Calculated properties

compound; space group; case; functional; remark; result
ordered Ga2Se0.5Te2.5; R-3m, rhombohedral; -; LDA; -; density of states within about 0.2 eV of the Fermi energy 0.414 states/eV per atom
BaRh2GaAs; I4mm, tetragonal; (100) in-plane biaxial strain of +1%; optB88-vdW; -; "density of states within about 0.2 eV of the Fermi energy 0.318 states/eV per atom; E_strained − E_unstrained 1.439 meV per atom; average in-plane normal stress (+ tensile, − compressive) 1.049 GPa"
Ba2AgCuP2; P-6m2, hexagonal; -; vdW-DF-cx; -; density of states within about 0.2 eV of the Fermi energy 0.086 states/eV per atom
V3Mo5; P4/mmm, tetragonal; at 12 GPa; HSE12s+SOC; doubtful: the average over energy may be far from the value at the Fermi level itself, and can even change the other way; density of states within about 0.2 eV of the Fermi energy 0.453 states/eV per atom
SiPb; Iba2, orthorhombic; -; LDA; -; density of states within about 0.2 eV of the Fermi energy 0.246 states/eV per atom
In8SnPb; C2/m, monoclinic; -; MGGAC; -; density of states within about 0.2 eV of the Fermi energy 0.444 states/eV per atom
LaTiCu2Ga; I-4m2, tetragonal; -; MS-PBEl; -; density of states within about 0.2 eV of the Fermi energy 0.831 states/eV per atom
NbCoMo4; Cmm2, orthorhombic; fixed NbWMo4 cell; optB88-vdW; -; "density of states within about 0.2 eV of the Fermi energy 1.019 states/eV per atom; spin polarization near E_F -24.41 %; largest local magnetic moment (spin contribution) 1.165 μB"